First-principles data

MgLaFe2Sb2 (magnesium lanthanum iron antimonide) (P-3m1) | DFT (PBEsol) (remark: doubtful) | magnetic moment 0.59 μB/atom
NaLi2Ba3SbBi2 (Amm2) | DFT (PBEsol) | lattice constant a 5.009 Å | lattice constant b 14.10 Å | lattice constant c 8.416 Å | density 5.525 g/cm³ | mean distance to the nearest neighbour 3.255 Å
RaP2O6 (P-31m) | MS-PBEl | volume 12.4 Å³/atom
Pt3Co4Ni (Pm) | MACE-MPA-0 (machine-learned potential) | volume 13.0 Å³/atom
NpPd2Si2 (I4/mmm) | DFT (PBEsol) (remark: not the ground state) | elastic constant C13 131.9 GPa | elastic constant C33 257.3 GPa | elastic constant C44 81.20 GPa | largest spin moment on one atom 3.415 μB | Poisson's ratio (Hill average) 0.341 | longitudinal speed of sound in a polycrystal 4.667 km/s
Cr-Ru-Ir compound Cr4RuIr4 (Imm2) | MACE-MPA-0 (machine-learned potential) | lowest optical phonon at the zone centre (negative if imaginary) 85.89 cm⁻¹
MgGeSe2 (P4/mmm) | vdW-DF-cx | elastic constant C44 30.25 GPa | Poisson's ratio (Hill average) 0.228 | longitudinal speed of sound in a polycrystal 5.063 km/s | transverse speed of sound in a polycrystal 3.007 km/s | elastic Debye temperature 354.1 K
carbon dioxide-III (Cmce), uniaxially strained by +2.4% along [100], zero transverse strain | HSE06+D3 | theoretical band gap 8.33 eV
MgPb4SSe4 (I4/m), at a pressure of 3 GPa | DFT (PBEsol) | hole mass (harmonic mean over directions) 0.156 m_e
LaIrAl6 (P4/mmm) | DFT-LDA | density of states within about 0.2 eV of the Fermi level 0.348 states/eV per atom
Al4B2As5Sb (P3m1) | r2SCAN meta-GGA | elastic constant C44 40.81 GPa | Poisson's ratio (Hill average) 0.259 | Vickers hardness (empirical estimate) 6.884 GPa | longitudinal speed of sound in a polycrystal 5.804 km/s | transverse speed of sound in a polycrystal 3.312 km/s | elastic Debye temperature 398.2 K
MnOsSe2 (manganese osmium selenide) (P-4m2) | rev-vdW-DF2 | density of states within about 0.2 eV of the Fermi level 0.613 states/eV per atom | mean Fermi velocity 3.111 10⁵ m/s | spin polarisation near the Fermi level -12.60 % | largest spin moment on one atom 2.406 μB | magnetocrystalline anisotropy (positive for an easy axis) -0.813 meV/atom | magnetocrystalline anisotropy per volume (positive for an easy axis) -6.550 MJ/m³
Na-Hg compound NaHg (Pm-3m) | DFT (PBEsol) | formation energy -0.23 eV/atom [lab value: NaHg (Cmcm): formation enthalpy = -42.6 kJ/mol (298 K)]
MgCr5S8 (magnesium chromium sulfide) (F-43m) | DFT (PBEsol) | volume 17.8 Å³/atom
La2Rh4FeAs3 (lanthanum rhodium iron arsenide) (P-4m2) | MACE-MPA-0 (machine-learned potential) | formation energy -0.86 eV/atom
Hf2TaGe2 (hafnium tantalum germanide) (P4/mbm) | DFT (PBEsol) | elastic constant C33 235.6 GPa | elastic constant C44 123.8 GPa | Poisson's ratio (Hill average) 0.242 | longitudinal speed of sound in a polycrystal 4.847 km/s | transverse speed of sound in a polycrystal 2.827 km/s | elastic Debye temperature 359.4 K